Calculated properties

tetragonal Li2MgTiSe4 (space group I-4) was studied in SevenNet-l3i5 (machine-learned potential), where its formation energy equals -1.2 eV/atom.

rhombohedral CdGe3I8 (space group R-3m) was studied in TPSS (remark: doubtful: it includes the strain energy of another functional's geometry), where its formation energy equals -0.5 eV/atom.